Computed values

Calculations on 4H-silicon carbide (P63mc, #186) with SCAN (remark: doubtful: it includes the strain energy of another functional's geometry) yield an energy relative to the P3m1 phase of -0.90 meV per atom.
With RPBE, we obtain for CuPt-ordered InGaSb2 an energy relative to the P3m1 phase of -11.86 meV per atom.
Calculations on CoZnO2 (R-3m, #166) (initialized in the R-3m phase) with r²SCAN (remark: not the ground state; doubtful: it includes the strain energy of another functional's geometry) yield an energy relative to the P3m1 phase of 61.67 meV per atom.
With PBE+U, we obtain for 2H-cuprous aluminate (remark: doubtful: it includes the strain energy of another functional's geometry) an energy relative to the P3m1 phase of -402.3 meV per atom.
With WC, we obtain for zinc-blende SiGe (remark: doubtful: it includes the strain energy of another functional's geometry) an energy relative to the P3m1 phase of -1.95 meV per atom.
Calculations on 2H-copper gallium oxide (P63/mmc, #194) with PBE+D3(BJ) yield an energy relative to the P3m1 phase of -302.3 meV per atom.